Calculated properties

Q: What does r2SCAN shifted to the HSE06 gap give for monoclinic LuYO<sub>3</sub> (C2)?
A: The static refractive index n(0) is 1.91, the high-frequency relative permittivity is 3.64, the refractive index at a wavelength of 589 nm is 1.93, the optical birefringence (λ → ∞) is 0.002, the refractive-index anisotropy at 589 nm is 0.002 and the Abbe number is 47.

Q: What does r2SCAN+rVV10 shifted to the HSE06 gap give for tetragonal BiF<sub>5</sub> (I4/m)?
A: The static refractive index n(0) is 1.65, the high-frequency relative permittivity is 2.72, the refractive index at a wavelength of 589 nm is 1.68, the optical birefringence (λ → ∞) is 0.125, the refractive-index anisotropy at 589 nm is 0.136 and the Abbe number is 29.

Task: estimate the r2SCAN+U+rVV10 shifted to the HSE06 gap result for triclinic RbBa<sub>2</sub>MnCl<sub>8</sub> (P-1).
Answer: static refractive index n(0) 1.83, high-frequency relative permittivity 3.36, refractive index at a wavelength of 589 nm 2.00, optical birefringence (λ → ∞) 0.191, refractive-index anisotropy at 589 nm 0.693 and lowest photon energy with direct absorption coefficient α<sub>dir</sub> ≥ 1 μm⁻¹ 1.89 eV

Task: estimate the r2SCAN shifted to the HSE06 gap result for monoclinic ZnGeP (C2/m).
Answer: static refractive index n(0) 3.80, high-frequency relative permittivity 14.5, refractive index at a wavelength of 589 nm 4.21, optical birefringence (λ → ∞) 0.238, refractive-index anisotropy at 589 nm 1.109 and lowest photon energy with direct absorption coefficient α<sub>dir</sub> ≥ 1 μm⁻¹ 0.90 eV